{"formula": "Hg₃SbAs₂P₃", "sg": "Cm", "xc": "optB88-vdW", "remark": "doubtful: it includes the strain energy of another functional's geometry", "enthalpy of mixing ΔH_mix from the R3m end members HgAsP and HgSbP [meV atom⁻¹]": 1.742}